DFT results

crystal, space group, method, surface energy [J/m2]
Cu2HgSnTe4(101) surface, I-4, r2SCAN+rVV10, 0.47